compound	system	functional	remark	result
(111) CdF$_2$ surface	reaction Cd(OCH3)* + F* + Si(CH3)3(OCH3)(g) → Cd(OCH3)2* + SiF(CH3)3(g) at a top Cd atom (originally bonded to 7 F), 1.50 nm² cell	rev-vdW-DF2//r²SCAN+rVV10	not checked against measurements; a state may be metastable	ligand uptake energy (negative = exothermic) -0.27 eV
(2×1) Ge(100) with one bromine atom chemisorbed on each atom of the surface dimers	etch step (*Ge)GeBr3 → *GeBr + GeBr2(g) (GeBr2 leaving; once the site has reacted with 2 Br2), 1.28 nm² cell	r²SCAN+rVV10	this method missed its lab check on desorption; includes the strain of a crowded layer; may include the relief of strain in an etched pit; other bonds change too	E$_{des}$ of the gaseous product 0.50 eV